First-principles data

| Compound | Space group | System | Functional | Remark | Result |
|---|---|---|---|---|---|
| ScInGa2O6 | P-3m1 | P substituting for O (next to 1 Ga and 3 Sc), 1 in 18 | PBEsol | - | total magnetic moment per cell 1.001 μB; highest spin moment of any atom 0.308 μB |
| palladium platinum cobalt oxide (Pd2PtCo3O6) | - | film, in (100) orientation,, ~13 Å thick, indexed on the ordered crystal's axes, outermost O replaced by S | LDA | - | mean NN distance 1.903 angstrom; separation of the outermost nuclei along the surface normal 13.18 angstrom; first-neighbor distance from a substitutional site to the film's host atoms 2.050 angstrom |
| tin germanide (SnGe4) | Cm | As incorporated on the Sn sublattice (site 2 of 2), 1/6 substitution | r²SCAN | doubtful: it includes the strain energy of another functional's geometry | substitution energy E_sub 0.33 eV |
| BiSb3Se3Te3 | - | neutral Se monovacancy (next to 1 Bi and 5 Sb) in a sheet, 20-atom simulation cell, with respect to the elemental phases | PBEsol | - | formation enthalpy 1.84 eV |
| barium niobium titanium oxide (Ba2NbTiO6) | P4/mmm | neutral interstitial O, cell size N_atoms = 30 | PBEsol | doubtful | density of states within about 0.4 eV of the Fermi energy 0.107 states/eV per atom |
| cadmium mercury telluride (Cd2HgTe3) | Pm | Zn incorporated on the Cd sublattice (site 4 of 4), 1/8 substitution | rev-vdW-DF2 | doubtful: it includes the strain energy of another functional's geometry | substitution energy E_sub 0.01 eV |
| (110) GeMoSi surface | I4mm | d_slab = 4.6 Å | PBEsol | - | γ_surf 2.10 J m-2 |
| Ga2STe | - | 2D sheet | PBEsol | doubtful | E_vac − E_VBM 5.35 eV |
| Cd2IP3 | C2/c | - | r²SCAN | - | shortest interatomic distance 2.187 angstrom |
| SnSb2Se2Te2 | R-3m | Bi substituting for Sn, 1 in 4 | PBEsol | - | density of states within about 0.4 eV of the Fermi energy 0.441 states/eV per atom |
| (111) fcc gold surface | - | d_slab = 7.1 Å | PBE+SOC | - | density of states within about 0.2 eV of the Fermi energy 0.328 states/eV per atom |
| In2GaP2As | Imm2 | (010) surface, 12.3 Å film | PET-OMAD-S (machine-learned potential) | - | γ_surf 0.71 J m-2 |
| AlB2-type titanium diboride | - | neutral H at an interstitial site, cell size N_atoms = 24 | r²SCAN | - | density of states within about 0.4 eV of the Fermi energy 0.161 states/eV per atom |
| MgGeN2 (magnesium germanium nitride) | P3m1 | - | PBEsol | - | average volume per atom 12.0 Å³ per atom |
| hafnium tungsten cobalt silicide (HfWCo2Si2) | Pmc21 | (010) surface, d_slab = 21.2 Å | PBE | - | calculated VBM–CBM gap 0.00 eV |
| strontium hafnium titanium oxide (Sr2HfTiO6) | I4/m | (100) surface, d_slab = 11.2 Å | PET-OMAD-S+D3(BJ) (machine-learned potential) | - | γ_surf 1.60 J m-2 |
| Cd3SeTe2 | P3m1 | neutral Te monovacancy (site 2 of 4), 36-atom simulation cell, with respect to the elemental phases | LDA | doubtful: it includes the strain energy of another functional's geometry | formation enthalpy 2.84 eV |
| tin lead oxide (SnPb5O8) | P42212 | - | optB86b-vdW | - | CBM effective mass 0.37 m_0 |
| GeHf2O8Si | Immm | - | PBE | - | CBM effective mass 0.39 m_0 |
| barium strontium titanium oxide (Ba2SrTi3O9) | Amm2 | La incorporated on the Ba sublattice (site 1 of 2), 1/4 substitution | vdW-DF2 | - | calculated maximum gap around the Fermi energy 2.091 eV; calculated HOMO-LUMO gap 0.000 eV |
| CoGe2Ni2Si4 | Imm2 | - | MACE-MPA-0 (machine-learned potential) | - | average volume per atom 14.1 Å³ per atom |
| tetradymite (Bi2STe2) | R-3m | 2D sheet, 1-layer | MACE-MPA-0+D3(BJ) (machine-learned potential) | - | energy of cleavage 0.42 J m-2 |
| SiAs2O7 | P21/c | - | MACE-MPA-0 (machine-learned potential) | - | Debye temperature from elastic wave velocities 584.2 K |
| Cl6GeZn | C2 | - | PBEsol+D3 | doubtful | orientationally averaged effective hole mass (harmonic average) 1.889 m_0 |